Simulation summary

When adsorbed HI on alpha-quartz SiO₂(0001), 9.7 geminal SiOH/nm² (0.70 intact molecules per nm²) is calculated with r2SCAN+rVV10 (remark: this method missed its lab check), the adsorption energy (negative if bound) is -0.25 eV.
When TiCl₄ on fluorinated α-Al₂O₃(0001) (5.1 terminal and 5.1 bridging F per nm²) (0.73 intact molecules per nm²) is calculated with r2SCAN+rVV10 (remark: not checked against measurements), the adsorption energy (negative if bound) is -0.87 eV.
When BCl₃ adsorbate on hydroxylated monoclinic HfO₂(1̄11) with surface densities of 2.3 nm⁻² terminal OH, 2.3 nm⁻² bridging OH and 2.3 nm⁻² H₂O (0.76 intact molecules per nm²) is calculated with RPBE-D3//r2SCAN+rVV10 (remark: not checked against measurements; partly dissociated, with a bond stretched by over 18%; a bond of the surface opens), the adsorption energy (negative if bound) is -1.65 eV.
We ran RPBE-D3//r2SCAN+rVV10 on MoCl₅ on the fully Si–H terminated Si(111) surface (0.87 intact molecules per nm²) (remark: not checked against measurements; the gap nearly closes, so it's sensitive to the cell and method) and found that its adsorption energy (negative if bound) is -0.56 eV.